r²SCAN run on B3NO6 (No. 5) finished: bulk modulus = 1 GPa
r²SCAN run on BCN (No. 10) finished: bulk modulus = 400 GPa
r²SCAN+rVV10 run on LiLuPtSn (No. 216) finished: bulk modulus = 114 GPa
r²SCAN+U run on Mg4VO5 (I4/mmm) finished: bulk modulus = 171 GPa
r²SCAN run on double perovskite Ba2ZnMoO6 finished: bulk modulus = 141 GPa
r²SCAN+U run on Ti2RuO6 (No. 65) finished: bulk modulus = 241 GPa
r²SCAN+U run on La2Cu2O5 (No. 55) finished: bulk modulus = 146 GPa
r²SCAN run on ordered Hf0.25Zr0.25Ti0.5Mn2 (No. 160) finished: bulk modulus = 66 GPa